First-principles data

Q: What does SCAN+rVV10 give for the bismuth indium selenide BiInSe3 (R3m) (remark: doubtful)?
A: The mean electron mass is 0.18 m_e.

Q: What does SCAN+rVV10 give for YAg2Ga2 (I4/mmm)?
A: The energy of formation is -0.46 eV/atom.

Task: estimate the r²SCAN+D3(BJ)-ATM result for CO2 (P42/mnm) (started as P41212).
Answer: energy relative to the P42/mnm structure 0.00 meV/atom

Task: estimate the BEEF-vdW result for the lithium tin hydride LiSnH (P21/m).
Answer: volume 17.9 Å³/atom